First-principles data

Task: estimate the r²SCAN+rVV10 result for melt-quenched amorphous aluminum lanthanum titanium oxide (Al<sub>0.73</sub>La<sub>0.16</sub>Ti<sub>0.11</sub>O<sub>1.555</sub>) (remark: a learned potential made the glass; this method failed its lab check; its conductivities tend to be low).
Answer: vibrational thermal conductivity at 600 K in the Allen–Feldman model 1.37 W m-1 K-1

Q: What does r2SCAN give for melt-quenched amorphous ITO (Sn:In = 76:24) (remark: a learned potential made the glass)?
A: The total dielectric constant (electronic + ionic) is 16.262.

Q: What does r²SCAN+rVV10 give for melt-quenched amorphous tantalum yttrium aluminum oxide (Ta<sub>0.59</sub>Y<sub>0.22</sub>Al<sub>0.19</sub>O<sub>2.09</sub>) (remark: a learned potential made the glass)?
A: The mean Born effective charge of aluminum is 3.09 e, the mean Born effective charge of oxygen is -2.31 e, the mean Born effective charge of tantalum is 5.67 e and the mean Born effective charge of yttrium is 4.06 e.

Q: What does r2SCAN give for melt-quenched amorphous silicon strontium oxide (Si<sub>0.95</sub>Sr<sub>0.05</sub>O<sub>1.95</sub>) (remark: a learned potential made the glass)?
A: The total dielectric constant (electronic + ionic) is 4.305.

Task: estimate the r2SCAN result for Nb<sub>Si</sub> in melt-quenched amorphous Si<sub>4</sub>N<sub>2</sub>O<sub>5</sub> (site-to-site average) (remark: the same calculation in HSE06 failed its lab check in oxides; a learned potential made the glass).
Answer: E(+/0) - E<sub>VBM</sub> 1.68 eV and E(0/−) - E<sub>VBM</sub> 3.40 eV

Q: What does r²SCAN+rVV10 give for amorphous Ta48Hf26La15Nb11 oxide (remark: a learned potential made the glass; this method failed its lab check; its conductivities tend to be low)?
A: The vibrational thermal conductivity at 600 K in the Allen–Feldman model is 0.836 W m-1 K-1.

Q: What does r²SCAN+rVV10 give for melt-quenched amorphous Se-Ge-As-Te (25 at.% Ge, 14 at.% As and 6 at.% Te, balance Se) (remark: a learned potential made the glass; this method failed its lab check; its conductivities tend to be low)?
A: The vibrational thermal conductivity at 100 K in the Allen–Feldman model is 0.135 W m-1 K-1, the vibrational thermal conductivity at 150 K in the Allen–Feldman model is 0.144 W m-1 K-1, the vibrational thermal conductivity at 200 K in the Allen–Feldman model is 0.148 W m-1 K-1, the vibrational thermal conductivity at 250 K in the Allen–Feldman model is 0.150 W m-1 K-1, the vibrational thermal conductivity at 400 K in the Allen–Feldman model is 0.152 W m-1 K-1 and the vibrational thermal conductivity at 500 K in the Allen–Feldman model is 0.153 W m-1 K-1.

Q: What does r2SCAN give for a-Fe-Pt-Si-B (15 at.% Pt, 12 at.% Si and 10 at.% B, balance Fe) (remark: a learned potential made the glass; this method failed its lab check)?
A: The phonon thermal conductivity at 300 K is 0.59 W m-1 K-1.

Task: estimate the r²SCAN with HSE06's shift result for melt-quenched amorphous HfAlSrON (22.2 at.% Hf, 14.3 at.% Al, 5.5 at.% Sr, 31.3 at.% O and 26.7 at.% N) (remark: a learned potential made the glass).
Answer: calculated optical band gap (Tauc) 3.530 eV and RI at 633 nm 2.177

Q: What does r²SCAN+rVV10 give for melt-quenched amorphous Se-As (36 at.% As, balance Se) (remark: a learned potential made the glass)?
A: The ion-clamped dielectric constant is 7.88 and the static dielectric constant (electronic + ionic) is 10.6.

Task: estimate the r2SCAN result for Ag<sub>i</sub> in melt-quenched amorphous Nb<sub>2</sub>O<sub>5</sub> (Δμ_Ag = 0 (fcc Ag), ε<sub>F</sub> = ε<sub>VBM</sub>, site-averaged) (remark: the same calculation in HSE06 failed its lab check; a learned potential made the glass).
Answer: E<sub>form</sub> for charge state +3 -3.15 eV, E<sub>form</sub> for charge state +2 -2.35 eV, E<sub>form</sub> for charge state +1 -1.73 eV and E<sub>form</sub> for charge state 0 1.40 eV

Task: estimate the r²SCAN+rVV10 result for melt-quenched amorphous hafnium niobium aluminum lanthanum oxide (Hf<sub>0.52</sub>Nb<sub>0.23</sub>Al<sub>0.14</sub>La<sub>0.11</sub>O<sub>1.99</sub>) (remark: a learned potential made the glass).
Answer: harmonic specific heat at 500 K 0.400 J/g·K and harmonic specific heat at 600 K 0.414 J/g·K